Benchmark for CaLa2Cu2O6 (I4/mmm)

Lattice constant a. Calculations give 3.791 Å with DFT (PBEsol) and 3.806 Å with r2SCAN meta-GGA. In the lab it is 3.834 Å.

Lattice constant c. Calculations give 19.36 Å with r2SCAN meta-GGA and 19.17 Å with DFT (PBEsol). Measurements give 19.517 Å.